Relaxed structures from a DFT study of Rh(PF3) adsorbed on Al/Rh-terminated RhAl(110) precovered with 11.9 Al per nm²

They can include metastable forms and reference structures, such as a clean host or a free molecule. Learned potentials proposed many of the starting structures, and made any amorphous part.

A slab (Al44F3PRh33), relaxed in rev-vdW-DF2 with the first 32 atoms held:
81
Lattice="10.3569 0 0 -3.4523 9.7646 0 0 0 25" pbc="T T F"
Rh 0.863 1.221 6
Al 3.452 1.221 6
Rh 6.042 1.221 6
Al 8.631 1.221 6
Al 0 3.662 6
Rh 2.589 3.662 6
Al 5.178 3.662 6
Rh 7.768 3.662 6
Rh -0.863 6.103 6
Al 1.726 6.103 6
Rh 4.315 6.103 6
Al 6.905 6.103 6
Al -1.726 8.544 6
Rh 0.863 8.544 6
Al 3.452 8.544 6
Rh 6.042 8.544 6
Al 0 0 8.114
Rh 2.589 0 8.114
Al 5.178 0 8.114
Rh 7.768 0 8.114
Rh -0.863 2.441 8.114
Al 1.726 2.441 8.114
Rh 4.315 2.441 8.114
Al 6.905 2.441 8.114
Al -1.726 4.882 8.114
Rh 0.863 4.882 8.114
Al 3.452 4.882 8.114
Rh 6.042 4.882 8.114
Rh -2.589 7.324 8.114
Al 0 7.324 8.114
Rh 2.589 7.324 8.114
Al 5.179 7.324 8.114
Rh 0.864 1.22 10.223
Al 3.456 1.228 10.225
Rh 6.041 1.221 10.208
Al 8.627 1.213 10.225
Al 0.006 3.668 10.225
Rh 2.591 3.665 10.201
Al 5.185 3.664 10.226
Rh 7.782 3.652 10.244
Rh -0.864 6.103 10.208
Al 1.726 6.109 10.226
Rh 4.315 6.103 10.225
Al 6.905 6.096 10.225
Al -1.732 8.538 10.225
Al 3.446 8.542 10.226
Rh 6.04 8.541 10.2
Rh 0.85 8.554 10.244
Rh 4.316 2.449 12.314
Rh 0.87 4.884 12.314
Rh 7.76 7.32 12.312
Rh 4.316 9.757 12.313
Rh 2.576 0.008 12.373
Al 5.188 0.005 12.402
Rh -0.846 2.429 12.371
Al 6.898 2.436 12.402
Al 1.739 2.457 12.351
Al -1.723 4.89 12.404
Al 3.454 4.884 12.375
Rh 6.039 4.885 12.37
Al -0.001 7.312 12.4
Rh 2.595 7.321 12.37
Al 5.178 7.322 12.376
Al 6.894 9.747 12.35
Al 3.505 1.164 14.419
Al 8.582 1.282 14.422
Al -0.072 3.683 14.425
Al -1.653 8.508 14.416
Al 5.234 3.701 14.489
Al 6.885 6.041 14.489
Al 1.745 6.168 14.489
Al 3.402 8.505 14.489
Rh 0.867 1.214 14.758
Al 2.592 3.667 14.929
Al 6.042 8.544 14.929
Al 6.043 1.219 15.112
Al -0.862 6.097 15.113
P 0.938 1.176 16.935
F 1.971 0.234 17.685
F 1.27 2.498 17.748
F 10.017 0.751 17.772

A slab (Al44F3PRh33), relaxed in rev-vdW-DF2 with the first 32 atoms held:
81
Lattice="10.3569 0 0 -3.4523 9.7646 0 0 0 25" pbc="T T F"
Rh 0.863 1.221 6
Al 3.452 1.221 6
Rh 6.042 1.221 6
Al 8.631 1.221 6
Al 0 3.662 6
Rh 2.589 3.662 6
Al 5.178 3.662 6
Rh 7.768 3.662 6
Rh -0.863 6.103 6
Al 1.726 6.103 6
Rh 4.315 6.103 6
Al 6.905 6.103 6
Al -1.726 8.544 6
Rh 0.863 8.544 6
Al 3.452 8.544 6
Rh 6.042 8.544 6
Al 0 0 8.114
Rh 2.589 0 8.114
Al 5.178 0 8.114
Rh 7.768 0 8.114
Rh -0.863 2.441 8.114
Al 1.726 2.441 8.114
Rh 4.315 2.441 8.114
Al 6.905 2.441 8.114
Al -1.726 4.882 8.114
Rh 0.863 4.882 8.114
Al 3.452 4.882 8.114
Rh 6.042 4.882 8.114
Rh -2.589 7.324 8.114
Al 0 7.324 8.114
Rh 2.589 7.324 8.114
Al 5.179 7.324 8.114
Rh 0.877 1.211 10.244
Al 3.458 1.227 10.225
Rh 6.043 1.224 10.201
Al 8.637 1.222 10.227
Al 0.001 3.655 10.226
Rh 2.59 3.662 10.208
Al 5.178 3.669 10.226
Rh 7.768 3.662 10.225
Rh -0.865 6.1 10.2
Al 1.72 6.097 10.225
Rh 4.301 6.113 10.244
Al 6.897 6.101 10.225
Al -1.73 8.537 10.224
Rh 0.863 8.545 10.223
Rh 6.042 8.544 10.208
Al 3.456 8.552 10.225
Rh 7.766 0.008 12.315
Rh 4.323 2.444 12.314
Rh 0.856 4.88 12.314
Al -0.013 7.307 12.35
Rh 7.767 7.315 12.312
Al 5.189 0.016 12.351
Al 6.907 2.444 12.375
Rh 9.49 2.445 12.369
Al 1.728 2.452 12.402
Al 3.45 4.873 12.401
Rh 6.045 4.881 12.368
Al 8.629 4.88 12.376
Rh 2.572 7.335 12.371
Al 5.185 7.33 12.404
Rh -0.851 9.755 12.373
Al 6.894 9.76 12.4
Al 3.383 1.25 14.419
Al 1.802 6.077 14.423
Al 3.496 8.482 14.426
Al -1.784 8.599 14.415
Al 8.687 1.263 14.49
Al -0.02 3.599 14.49
Al 5.2 3.728 14.489
Al 6.853 6.063 14.489
Rh 0.856 8.541 14.757
Al 6.047 1.226 14.926
Al -0.863 6.1 14.925
Al 2.591 3.662 15.111
Al 6.035 8.545 15.111
P 0.788 8.598 16.935
F -0.431 9.29 17.679
F 0.775 7.251 17.772
F 1.939 9.323 17.754
